First-principles data

Task: estimate the HSE06 hybrid DFT result for Co on Zn's site in wurtzite ZnO in P63mc (charge 0, spin 3/2, about C3v symmetry, nucleus: Zn with 4 O at 1.97 to 1.98 Å, 3.21 Å from the atom with the most spin, mean of 3 alike) (remark: the isotropic part lacks core polarization).
Answer: isotropic ⁶⁷Zn hyperfine coupling a 0.36 MHz and axial ⁶⁷Zn hyperfine coupling b (A∥ = a + 2b) 0.15 MHz

Task: estimate the HSE06 hybrid DFT result for Sn on In's site next to a vacancy of Ga in InGaZnO4 in P2/m (Ga and Zn ordered in rows, charge -1, spin 1/2, on the In site with 6 O at a mean 2.19 Å, about C1 symmetry, nucleus: Zn with 4 O at 1.94 to 2.00 Å, 1.97 Å from the atom with the most spin) (remark: the isotropic part lacks core polarization).
Answer: isotropic ⁶⁷Zn hyperfine coupling a -17.9 MHz and axial ⁶⁷Zn hyperfine coupling b (A∥ = a + 2b) -1.83 MHz